Formula & Symmetry & System & Method & Length of the most stretched Zr–O bond at 7.5% tensile strain [Å] & Length of the most stretched Zr–O bond at 8.1% tensile strain [Å] \\
\hline
ZrO$_2$ & P2$_1$/c & baddeleyite structure, axes a < b < c, β = 99°, in tension along [001], other stresses relaxed & DFT (r2SCAN) & 2.446 & 2.496 \\